amorphous-phase Hf2Si2O5N2, reaction Si-N + HCl → Si-Cl + H-N of one molecule with one Si-N bond, one site chosen for a low TS energy: bond length 1.75 Å, Si under attack bound to 2 O and 2 N, departing N bound to 3 Si at 110° and 120° from the bond by r²SCAN+rVV10 (remark: a learned potential made the glass; other bonds change too; the attacked bond doesn't fully break) -> ZPE correction to the reaction energy (from the gas-phase molecule and pristine glass) 0.17 eV
(Mg, W) co-doped monoclinic HfO2 (P21/c) with 6.25% Mg and 6.25% W on the cation sites, fully relaxed, single Hf28Mg2W2O64 SQS by r²SCAN+rVV10 -> mass per unit volume 9.851 g/cm3, effective polar phonon frequency 338 cm-1
Mo(110) (clean), band of the bend of CH bonded to two C and Ru (the 5th highest in wavenumber of 6 such; 2 modes per cell) at the reacting site after the step RuCp2 → Ru(C5H5)* + C5H5*, simulation cell of 1.1 nm² by rev-vdW-DF2 (remark: not checked against measurements; the product may have lower forms) -> infrared intensity I_⊥ (per cell, field perpendicular to the surface plane) 0.0 km/mol
diamond-cubic Ge (Fd-3m), In on Ge's site next to a vacancy of Ge, at the measured lattice, charge -2, spin 1/2, about C2h symmetry, nucleus: Ge with 4 Ge at 2.45 to 2.49 Å, 4.61 Å from the atom with the most spin, mean of 2 alike by HSE06 (remark: probably depends on the cell's size; sensitive to the k-mesh; the isotropic part lacks core polarization) -> ⁷³Ge A-tensor principal component with the smallest absolute value 2.10 MHz, ⁷³Ge hyperfine principal value A_2 (ordered by magnitude) 2.24 MHz, germanium-73 hyperfine interaction along the principal axis of strongest coupling 2.70 MHz
aqueous cleavage of the Si-As bond of SiH2(OH)-AsH2 (a cluster model of arsenic-doped silicon) by HF with H3O⁺, associative reaction path, 1 M etchant as a preformed complex, 3 added explicit waters by B3LYP-D4/C-PCM (remark: this method missed its lab check) -> ΔG(lower → upper point) at T = 25 °C using the barrier-determining pair from ωB97M-V 54.7 kJ mol⁻¹
Al(CH3CH(CH2)CH3)3Br* on D0₂₃-ZrAl3(110) (Al-terminated) by rev-vdW-DF2 (remark: this method missed its lab check) -> E_f (vs. Al(s), HBr(g), CH4(g), H2(g)) 4.89 eV
diamond cubic Si (Fd-3m), As on Si's site next to Se on Si's site, charge 0, spin 1/2, about C3v symmetry, nucleus: Si with 4 Si at 2.34 to 2.36 Å, 5.8 Å from the atom with the most spin, mean of 3 alike by HSE06 (remark: probably depends on the cell's size) -> spin density integrated over the atom's Voronoi cell 0.005 electrons, N_s↑ − N_s↓ in the atom's PAW sphere 0.002 electrons, local p-channel spin population (PAW-sphere projection) 0.001 electrons
the reaction CHCHCHCHCHCCHCH* → CHCHCCHCH* + CHCHCH* on Al/Cu-terminated η2-CuAl(001) (axes b < c < a) by rev-vdW-DF2 (remark: the surface itself rearranges) -> breaking C–C bond length in the transition state 1.96 angstrom, abs(ν_imag) at the TS, rigid slab 418 cm-1, q_Bader(ads) at the TS -3.80 e, zero-point energy contribution to the forward activation barrier -0.07 eV
missing O atom near the interface of amorphous Al2O3 with amorphous SiO2, 5.2 angstroms inside the Al2O3 (amorphous) from interface 1 by r²SCAN (remark: one site in one model; a metastable level in HSE06; includes a wider rearrangement of the stack; the same calculation in HSE06 missed its lab check) -> thermodynamic transition level ε(+1/0) relative to the valence band maximum of amorphous Al2O3 3.14 eV
rhombohedral barium titanium oxide (R3m, no. 160), Mo_Ba by HSE06 -> 300 K emission peak width (FWHM) for capture of a CBM electron by the +4 charge state 0.72 eV
Mg substituting for Al at the Σ11 (113)[1-10] symmetric tilt grain boundary in L12 Al3Sc, 0.9 solute atoms per nm² by r²SCAN (remark: not checked against measurements) -> segregation energy from the same sort of site in bulk Al3Sc (negative if bound) at the most stable site -0.16 eV
gaseous Si(tBu)Cl2, name: (tert-butyl)dichlorosilicon by binary-encounter-Bethe (BEB) theory on G0W0 levels//ωB97X-D3(BJ) (remark: not checked against measurements) -> peak position of the electron-impact ionization cross section 69 eV